Computed values

ordered Ga0.75Al0.25As(11-20) (P3m1), 10.0 Å film by DFT (PBEsol) → average nearest-neighbor distance 2.442 Å, slab thickness between the outermost nuclei 8.441 Å, minimum interatomic distance 2.407 Å
Pd4Se (P-421c), (001) surface, 8.5 Å film by DFT (PBEsol) → average nearest-neighbor distance 2.445 Å, slab thickness between the outermost nuclei 6.965 Å, minimum interatomic distance 2.419 Å
Bi2Sb4Se3Te6 (C2/m), sheet, 2 layers by PBE+D3(BJ) → average nearest-neighbor distance 2.989 Å, vertical distance between the top and bottom atoms 17.12 Å, mean spacing of neighbouring layers 9.908 Å
wurtzite HgTe(11-20), 11.5 Å film by DFT (PBEsol) → average nearest-neighbor distance 2.774 Å, slab thickness between the outermost nuclei 9.556 Å, minimum interatomic distance 2.742 Å